| crystal | space group | case | method | remark | result |
|---|---|---|---|---|---|
| ZnN6 | P21/c | +1.5% uniaxial strain along [010], other dimensions held | r²SCAN+D3(BJ)-ATM | - | elastic strain energy 0.280 meV atom⁻¹; uniaxial stress σ (positive in tension) 0.430 GPa |
| HfNi₅ | Cmmm, orthorhombic | +3% biaxial strain parallel to (100), zero out-of-plane strain | r²SCAN | - | elastic strain energy 27.49 meV atom⁻¹; average in-plane normal stress (+ tensile, − compressive) 11.32 GPa |
| zinc-blende CdTe | F-43m | -0.8% uniaxial strain along [110] | r²SCAN | - | elastic strain energy 0.283 meV atom⁻¹; uniaxial stress σ (positive in tension) -0.321 GPa |
| Pb₄SnTe₅ | R-3m, rhombohedral | (0001)-plane biaxial strain: -2% | GGA-PBEsol | - | elastic strain energy 5.396 meV atom⁻¹; average in-plane normal stress (+ tensile, − compressive) -1.335 GPa |
| rutile SnO₂ | P4₂/mnm, tetragonal | (100)-plane biaxial strain: +1% | LDA | - | elastic strain energy 1.642 meV atom⁻¹; average in-plane normal stress (+ tensile, − compressive) 2.225 GPa |
| In₄AlAs₄Sb | R3m, rhombohedral | under +0.75% shear between [1-100] and [11-20] | GGA-PBEsol | - | elastic strain energy 0.137 meV atom⁻¹; shearing stress (τ) 0.215 GPa |
| CdHg4Se3Te2 | Imm2 | -0.8% biaxial strain in the (001) plane | r²SCAN | - | elastic strain energy 0.487 meV atom⁻¹; average in-plane normal stress (+ tensile, − compressive) -0.310 GPa |
| M'-type YTaO₄ | - | +2% biaxial strain parallel to (100), zero out-of-plane strain | GGA-PBEsol | - | elastic strain energy 9.964 meV atom⁻¹; average in-plane normal stress (+ tensile, − compressive) 6.277 GPa |
| Ba₂LaTaO₆ | R-3, rhombohedral | +0.8% strain applied along the [1-100] axis | MACE-MPA-0 (machine-learned potential) | doubtful: the cells may differ in a second way, such as a distortion that only some of them made, so their differences needn't come from the stated change | elastic strain energy -0.403 meV atom⁻¹; uniaxial stress σ (positive in tension) 0.641 GPa |
| ceria (CeO₂) | Fm-3m, cubic | +0.8% strain applied along the [110] axis | GGA-PBEsol | - | elastic strain energy 0.397 meV atom⁻¹; uniaxial stress σ (positive in tension) 1.435 GPa |
| Bi₃S₃O₂ | I4/mmm, tetragonal | (001)-plane biaxial strain: +0.8% | r²SCAN+D3(BJ) | - | elastic strain energy 1.646 meV atom⁻¹; average in-plane normal stress (+ tensile, − compressive) 1.591 GPa |
| MgCd₂Hg₂Se₅ | I-4m2, tetragonal | uniaxially strained by -3.6% along [110], zero transverse strain | r²SCAN | - | elastic strain energy 7.354 meV atom⁻¹; uniaxial stress σ (positive in tension) -2.320 GPa |
| Ti₆IrBi | Pm-3, cubic | +1.5% biaxial strain parallel to (001), zero out-of-plane strain | HISS | - | elastic strain energy 8.752 meV atom⁻¹; average in-plane normal stress (+ tensile, − compressive) 5.360 GPa |
| La4S2TeSeH4 | C2/m | +1.5% biaxial strain in the (010) plane | r²SCAN | - | elastic strain energy 4.112 meV atom⁻¹; average in-plane normal stress (+ tensile, − compressive) 2.168 GPa |
| Sc₆AlN₇ | Immm, orthorhombic | (001)-plane biaxial strain: +0.8% | PET-OMAD-S (machine-learned potential) | - | elastic strain energy 2.009 meV atom⁻¹; average in-plane normal stress (+ tensile, − compressive) 3.634 GPa |
| Ni2AgCuIn2 | P3m1 | -2% biaxial strain in the (11-20) plane | GGA-PBEsol | doubtful | elastic strain energy 7.412 meV atom⁻¹ |